| compound | symmetry | system | functional | result | experimental value |
|---|---|---|---|---|---|
| GdMn₂ intermetallic | #166 | - | r2SCAN | incompressibility 49 GPa | - |
| Y2Ru2O7 | Fd-3m | - | PBEsol+DMFT at 600 K | magnetic-ion share of the DOS at whichever edge of that gap has the smaller share 0.00 % | - |
| FeCoAl intermetallic | #156 | - | r2SCAN | E_f -0.3 eV atom⁻¹ | - |
| sodium niobium hydride (Na₂NbH₆) | #189 | - | r2SCAN | net magnetic moment μ 0.0 Bohr magnetons per atom | - |
| yttrium manganese oxide (YMn₇O₁₂) | #204 | - | r2SCAN+U | largest atomic magnetic moment 3.51 Bohr magnetons; saturation magnetisation μ_0M_s 1.59 T; absolute DOS spin polarization at EF 100 %; E(lowest non-FM order) − E(FM) 22 meV per magnetic atom | - |
| Ca₃AsP₂ | #189 | (112̄0) facet | r2SCAN | specific surface energy 0.8 J/m² | - |
| spinel Na₂WO₄ | - | - | AFQMC on cohesion (with the RPA's size correction) | AFQMC cohesive energy 5.429 eV atom⁻¹; correlation fraction of the cohesive energy (E_coh^corr/E_coh) 44 % | - |
| Zr2Se3S3 | Pm | - | r2SCAN+rVV10 | calculated density 4.78 g/cm^3; energy relative to competing phases 4 meV atom⁻¹; E_coh per atom 5.02 eV atom⁻¹ | - |
| SbSeBr | Pnma | (100) surface | r2SCAN+rVV10 | specific surface energy 0.2 J/m² | - |
| lithium dysprosium sulfide (LiDy₆S₈) | #12 | - | r2SCAN | volume per atom 22 Å³ per atom | - |
| CaGeTe₂ | #166 | - | r2SCAN | shear modulus G 30 GPa; Young's modulus E 74 GPa | - |
| nickel nitride (Ni₃N) | #221 | - | r2SCAN | E_f 0.2 eV atom⁻¹ | Ni3N (P6322): formation enthalpy 0.81 kJ/mol (298 K) |
| scandium aluminum oxide (Sc₃Al₅O₁₂) | #230 | - | r2SCAN | incompressibility 194 GPa | - |
| cubic Rb₂KGaF₆ | - | - | AFQMC on the volume (with the RPA's size correction) | AFQMC bulk modulus 46.6 GPa; AFQMC atomic volume 16.85 Å³ per atom; auxiliary-field quantum Monte Carlo correction to the volume -0.8 % | - |
| lead vanadium fluoride (PbVF₆) | #2 | - | derived from the RPA on formation and cohesion (on r2SCAN's orbitals) | formation energy per fluorine atom in the random phase approximation -3.61 eV | - |
| A15 Mo₃Ir | - | (110) facet | r2SCAN | electron work function 4.3 eV | - |
| Ti₃Re₂Ga intermetallic | #123 | - | PBEsol+DMFT at 600 K with a fixed double counting | magnetic-ion contribution to the states at the poorer edge of the DMFT gap (0 if there is no gap or a wide band sets it) 0.00 % | - |
| SbP₃O₉ | #9 | - | diffusion Monte Carlo on cohesion (with LDA's fixed nodes) | DMC atomization energy per atom 5.02 eV atom⁻¹ | - |
| sodium palladium indium oxide (Na₃PdIn₃O₈) | #12 | - | HSE06 | theoretical energy gap 2.3 eV | - |
| tau-boride Co₂₀Al₃B₆ | - | - | r2SCAN | incompressibility 213 GPa | - |
| FeSbTe | #14 | - | PBEsol+DMFT at 600 K with a fixed double counting | magnetic-ion contribution to the states at the poorer edge of the DMFT gap (0 if there is no gap or a wide band sets it) 0.00 % | - |
| MnNiAl₂ intermetallic | #123 | (102) facet | r2SCAN | specific surface energy 1.7 J/m² | - |
| Cu₂CoGeSe₄ | #82 | - | r2SCAN | calculated density 5.60 g/cm^3; energy relative to competing phases 0 meV atom⁻¹; E_coh per atom 3.64 eV atom⁻¹ | Cu2CoGeSe4 (orthorhombic): density 5.58 g/cm³ (X-ray density) |
| Sc4Zr3O12 | P-1 | - | r2SCAN | volume per atom 12 Å³ per atom | - |
| SbAsSe3 | Pnma | - | the RPA on formation and cohesion (on r2SCAN's orbitals) | RPA cohesive energy 2.71 eV atom⁻¹; RPA energy of formation ΔEf -0.18 eV atom⁻¹ | - |
| MnFe4 | Fmmm | - | r2SCAN | calculated density 7.64 g/cm^3; energy relative to competing phases 86 meV atom⁻¹; E_coh per atom 4.29 eV atom⁻¹; DOS at the Fermi level 0.78 per eV per atom | - |
| ordered BeTe₀.₅Se₀.₅ | #122 | - | r2SCAN+rVV10 | E_f -0.7 eV atom⁻¹ | - |
| CdSbP | #24 | (010) facet | r2SCAN | specific surface energy 0.5 J/m² | - |
| ZnAsP | #24 | - | HSE06 | theoretical direct band gap 2.17 eV | - |
| MoP | P-6m2 | - | the RPA on formation and cohesion (on r2SCAN's orbitals) | RPA energy of formation ΔEf -0.67 eV atom⁻¹; RPA cohesive energy 5.51 eV atom⁻¹ | - |
| YAsTe | #62 | - | r2SCAN | incompressibility 68 GPa | - |
| samarium neptunium oxide (SmNpO₄) | #166 | (011̄2) facet | r2SCAN | specific surface energy 0.8 J/m² | - |